First-principles data

Task: estimate the r2SCAN+rVV10 result for the CdGeTeO$_6$(11-20) surface in #149 (10.1-Å-thick slab).
Answer: ionisation energy 7.54 eV